First-principles data

| compound | symmetry | case | functional | remark | result |
|---|---|---|---|---|---|
| a free-standing (010) film of 6 cation layers cut from brookite (Pbca) TiO2 | - | indexed on a 9.2 × 5.4 × 5.1 Å cell, with 2 H2O taken up on each face per 47 Å² cell | r²SCAN+rVV10 | not checked against measurements | average metal–oxygen bond distance for surface O bonded to 2 cations 1.85 angstrom; mean QTAIM charge of surface O with 2 nearest-neighbour cations -1.11 e; average metal–oxygen bond distance for surface O bonded to 3 cations 1.96 angstrom; mean QTAIM charge of surface O with 3 nearest-neighbour cations -1.18 e; ⟨d_M–OH⟩ for 1-coordinate surface OH 1.88 angstrom; mean QTAIM charge of surface OH with 1 nearest-neighbour cation -0.59 e |
| amorphous mixed oxide of indium, gallium and zinc in the atomic proportions 1:3:2 | - | O atom (bonded to 1 Ga and 3 Zn; 2.76 Å from the defect) at interstitial H (charge -1; as a hydroxyl; nearest metals Zn at 2.4 Å, Ga at 2.4 Å, In at 2.7 Å, Zn at 2.8 Å and Zn at 2.8 Å) | r2SCAN | such values missed their lab check; a learned potential made the glass; metals trap two of the electrons, and in HSE06 such forms are almost never as stable as charge +1 | ¹⁷O quadrupolar coupling constant C_Q -2.05 MHz; η_Q 0.81 |
| amorphous Si3N4 substrate covered with NH2 at 4.3 per nm² and NH at 4.3 per nm² | - | etch step (*N)2(*NH)SiF + HF(g) + H2O(g) → (*N)2SiF2 + *NH2 + H2O(g) (HF breaking the Si-N back bond (to *NH), with H2O as the proton's relay), central Si with r(Si–F) = 1.61 Å and r(Si–N) = 1.70, 1.78, 1.82 Å before reaction, scissile bond 1.70 Å, A_cell = 1.16 nm² | HSE06-D3(BJ)//r²SCAN+rVV10 | its edge-sharing tetrahedra may be unusually reactive; one patch of a glass that a learned potential made; one site of one small amorphous model; the surface is metastable, as it has a lower form | computed electronic gap of the thin product slab (surface states included, no gas-phase products present) 4.62 eV; E_HOMO − E_vac of the slab (after the step, any gaseous product desorbed) -5.87 eV; lowest unoccupied energy level of the slab relative to vacuum after the reaction step and removal of any gaseous product -1.25 eV |
| amorphous oxide of Ga and Zn in the atomic ratio 2:1 | - | O atom (bonded to 1 Ga and 2 Zn; 2.79 Å from the defect) at an O vacancy holding one H (charge +1; as H on metal; the missing O was bonded to 2 Ga and 2 Zn; nearest metals Ga at 1.7 Å, Ga at 2.2 Å, Zn at 2.5 Å, Zn at 2.5 Å and Zn at 2.9 Å) | r2SCAN | not checked against measurements; a learned potential made the glass; without the cell's charged background, about 0.2 eV higher per unit of positive charge; with the core hole its sign may differ | initial-state O 1s core-level binding energy shift relative to the O average in the defect-free film -0.05 eV; O 1s binding energy shift without final-state effects, relative to the same atom in the absence of the defect 0.28 eV |
| clean p(2×2)-reconstructed Ge(100) surface with asymmetric dimers | - | band of the Mo-O stretch of O bonded to Ge and Mo (one mode per cell) at the reacting site after the step MoO2Cl2 → MoO2Cl* + Cl*, in-plane cell area of 1.3 nm² | PBEsol | not checked against measurements; the product may have lower forms | infrared band strength per cell for out-of-plane polarisation 0.2 km/mol |
| reaction TiI4(g) + 3/2 Si3H8(g) → TiSi2(s) + SiI4(g) + 3 H2(g) + 3/2 SiH4(g) | - | - | RPBE//rev-vdW-DF2 | this method missed its lab check, putting depositions too far uphill | reaction energy without zero-point or thermal corrections 0.18 eV; free energy change of the reaction at 200 °C, 1 bar of each gas -1.15 eV; free energy change of the reaction at 300 °C, 1 bar of each gas -1.40 eV; free energy change of the reaction at 400 °C, 1 bar of each gas -1.64 eV |
| amorphous In-Zn oxide (In:Zn = 1:3) | - | Zn atom (with a share of the trapped electrons; neighbours O at 1.93, 2.00 and 2.20 Å; nearest metal In at 2.53 Å; 2.84 Å from the defect) at an O vacancy holding one H (charge -1; as H on metal; the missing O was bonded to 2 In and 2 Zn; nearest metals Zn at 2.1 Å, In at 2.2 Å, In at 2.3 Å, Zn at 2.8 Å and Zn at 3.0 Å) | r2SCAN | not checked against measurements; a learned potential made the glass; it may ionize in a larger cell; metals trap two of the electrons, and in HSE06 such forms are almost never as stable as charge +1; without the cell's charged background, about 0.2 eV higher per unit of positive charge; with the core hole its sign may differ | initial-state Zn 1s core-level binding energy shift relative to the Zn average in the defect-free film 0.78 eV; Zn 1s binding energy shift without final-state effects, relative to the same atom in the absence of the defect 0.70 eV |
| clean β-Ga2O3(010) | - | reaction GaCl3(N2H4)2* + 3 H* (on O) → Ga vacancy holding 3 H + GaCl3(N2H4)2(g) at a top Ga atom (originally bonded to 3 O), surface area of 1.37 nm² per cell | r²SCAN+rVV10 | not checked against measurements; a state may be metastable; the surface is metastable, as it has a lower form | energy to desorb the etch product 4.25 eV |
| amine-functionalized monoclinic HfO2(001) bearing 3.8 bridging NH2 and 3.8 bridging OH groups per square nanometer | - | O atom (bonded to H and C; donating an H bond to O) of intact adsorbed hexafluoroacetylacetone (enol), 0.95 nm⁻² coverage | HSE06 ΔSCF on r²SCAN+rVV10 geometries | not checked against measurements; the surface is metastable, as it has a lower form; at best metastable, as a reacted form is lower; a bond of the surface opens | O 1s core-level shift (CLS) vs. O bonded to H and C in gas-phase Hhfac -2.98 eV |
| reaction Ru(C2H5)Cp(CO)2* → Ru(C2H5)Cp(CO)* + CO* on Ru(10-15) precovered with 4.1 C2H5 per nm² | - | in-plane cell area 1.69 nm² | rev-vdW-DF2 | this method missed its lab check on clean surfaces' barriers; it binds differently on the clean surface | ΔΔE_TS (covered − clean, each vs. gas phase) 1.41 eV |
| HfZrO4 | Pc, monoclinic | Ga–C complex (Ga_Hf–C_O), ferroelectric orthorhombic phase with alternating (001) planes of Hf and Zr, q = 0, S = 1/2, at the O site neighboring 2 Hf and 1 Zr at 2.11 Å on average, near-C1 symmetry | r²SCAN on HSE06 geometries | this charge is never the stable one | summed spin population Σρ(C) 0.76 electrons; summed spin population Σρ(Ga) 0.01 electrons; summed spin population Σρ(Hf) 0.01 electrons; summed spin population Σρ(O) 0.21 electrons; summed spin population Σρ(Zr) 0.01 electrons |
| amorphous mixed oxide of indium, gallium and zinc in the atomic proportions 10:1:1 | - | In atom (bonded to 5 O; 3.92 Å from the defect) at an O vacancy (charge +2; the missing O was bonded to 4 In; nearest metals In at 2.1 Å, In at 2.4 Å, In at 2.4 Å, In at 2.7 Å and In at 3.6 Å) | LAK on r²SCAN geometries | such values missed their lab check, which had only other elements; a learned potential made the glass; the sign means little, as η is near 1 | ¹¹⁵In quadrupole coupling C_Q (eQV_zz/h) 196 MHz |
| the gas-phase protolysis Mo(NH2)3Cl + NH3 → Mo(NH2)4 + HCl | - | - | ωB97X-D3(BJ) | - | interatomic distance R(Mo-N) of the newly created bond in the first product 1.93 angstrom; BO_Mayer(Mo–N) of the new bond in product 1 1.09; net atomic charge of Mo in the first product by Hirshfeld partitioning 0.68 e; length of the newly formed H–Cl bond in the second product 1.28 angstrom; Mayer bond order of the new H-Cl bond in the second product 0.99 |
| SiH2I2* → SiH2I* + I* on Si-terminated TaSi2(10-12) with 6.5 I nm⁻² preadsorbed | - | in-plane cell area 1.53 nm² | r²SCAN+rVV10//rev-vdW-DF2 | the same calculation in rev-vdW-DF2 missed its lab check on clean surfaces' barriers; the surface itself rearranges; the layer rearranges into a higher form than its reference, and a lower one may exist; the barrier may be far too high, as the path may not begin at the reactant's lowest pose; the search may have missed a lower arrangement of the layer | reverse activation barrier from the separately adsorbed products 1.03 eV |
| gas-phase dissociation SbMe2(OSiMe3) → SbMe2 + OSiMe3 | - | - | ωB97M-V//ωB97X-D3(BJ) | not checked against measurements | bond strength (BDE, 0 K) 3.69 eV |
| one Sc atom filling a monovacancy 2.1 Å beneath the Cu(111) surface | - | - | r²SCAN+rVV10 on rescaled rev-vdW-DF2 geometries | the same calculation in rev-vdW-DF2 missed its lab check on pure metals | substitution energy E_sub (Sc on the Cu site, elemental solid reference states) -0.13 eV; segregation energy relative to the equivalent site 4.1 Å below the surface (negative if this site is favored) -0.13 eV |
| Si(111)-(2×2) adatom/rest-atom model + 7.8 HF/nm² (adsorbed on the bare surface) | - | surface area of 1.53 nm² per cell | HSE06//r²SCAN+rVV10 | a rebuilt layer, which a real surface needn't reach; r2SCAN+rVV10 missed its lab check on level shifts | valence band edge of the top half of the slab, referenced to the vacuum level -6.47 eV; lowest unoccupied eigenvalue of the upper half of the slab, aligned to the vacuum level -4.69 eV |
| polar orthorhombic (Pca21) ZrO2 with Eu on 6.25% of the cation sites and compensating vacancies on 1.56% of the O sites | - | stress-free, one quasi-random Zr30Eu2O63 cell, uniform polarization reversal through the tetragonal structure | HSE06 on r²SCAN+rVV10 geometries | not checked against measurements | ΔE_sw (switching barrier) 27.8 meV per formula unit |
| the reaction MoOCl4* + SiCl3* → MoOCl3* + SiCl4* on Si-terminated Mo5Si3(110) | - | - | harmonic transition-state theory on RPBE//rev-vdW-DF2 | the barrier may be too low, as DFT didn't follow the whole path; a much lower path may exist | lg(k_f/s⁻¹) at 200 °C, site-normalised, unit coverages -4.8; lg(k_f/s⁻¹) at 300 °C, site-normalised, unit coverages -1.7; lg(k_f/s⁻¹) at 400 °C, site-normalised, unit coverages 0.4 |
| α-cristobalite SiO2(101) with 4.9 single silanols per nm² | - | band of the Si-O stretch of O bonded to Hf and Si (mixed with the Hf-O stretch of O bonded to Hf and Si; one mode per cell) at the reacting site before the step O-HfCl3* + H2O2 → O-HfCl2(OOH)* + HCl (earlier: HfCl4 binds at O-H and loses Cl as HCl), 1.6 nm² cell | r²SCAN+rVV10 | - | mean internuclear distance r of the bonds taking part in the stretch 1.620 angstrom; Cartesian IFC between the bonded atoms in the bond direction 23.5 eV/Å²; fraction of the band's vibrational character from the assigned motion 54 % |
| V_O + 2 F near the a-SiO2/a-InGaZnO4 interface | - | at a depth of 6.3 Å in amorphous InGaZnO4 from interface 2 | HISS | one site in one model; its depth differs with its charge; not checked against measurements | total energy gain from adding 2 free F atoms, charge state 0 throughout 10.10 eV |
| gaseous Se(CF3)2 | - | name: bis(trifluoromethyl)selenium | CCSD(T)//ωB97X-D3(BJ) | - | IP_vert 10.59 eV |
| an O vacancy with added S near the interface of SiO2 on the polar faces of 4H-SiC | - | 0.9 Å into the amorphous SiO2 from interface 1, the Si face, (0001), of 4H-SiC against SiO2 | HSE06 | one site in one model; its rebonding leaves an atom further out short of a bond; not checked against measurements | E_bind of S (isolated-atom reference, positive = stable against loss of the atom), same charge +2 with and without the atom 2.15 eV |
| threefold-coordinated Si atom with one dangling bond and three Si neighbours, near the interface between HfSiO4 and Si(001) | - | 0.6 Å into the Si from interface 1, the upper (001) face of Si against HfSiO4, total charge +1, reaction: Si-H + H on an anion → bare Si + H2 | HISS | one path at one site in one model; the H2 is bound to the site; the same calculation in HSE06 missed its lab check | back-reaction barrier, E_b,rev 0.22 eV |